Calculated properties

Formula	Case	Functional	Remark	Ru 3d5/2 relative binding energy (substrate line set to zero) [eV]
bare RuAl(110) surface	surface Ru atom (bonded to 6 Al and 4 Ru, and to F of the adsorbate; level with the adsorbate-free surface's top heavy atom) beside reacted CF (split into C (on Al and Ru) and F (on Al and Ru)), areal coverage of 1.00 per square nanometer	RPBE ΔSCF on r2SCAN+rVV10 geometries	its lab check passed, but had no case like this; other products may be lower	-0.16